r2SCAN+rVV10 predicts that Br2CdCl2In2 [C2/m, monoclinic] has an electron mass (along b) of 0.39 m_e, an electron mass (at 2° from a) of 0.46 m_e and an electron mass (at 2° from the normal to the ab plane) of 0.90 m_e.
r²SCAN gives CoHfZr [Ima2, orthorhombic] a mean Bader charge (Hf) of 0.83 e, a mean Bader charge (Zr) of 0.99 e and a mean Bader charge (Co) of -1.82 e.
r²SCAN gives Dy3Se4 [I-43d] a states at the Fermi level per eV per atom of its element (Dy 5d) of 1.24 and a states at the Fermi level per eV per atom of its element (Se 4p) of 0.099.
r²SCAN gives TaNbPd [I4mm] an interband ε2 (3 eV) of 19 and an interband ε2 (5 eV) of 14.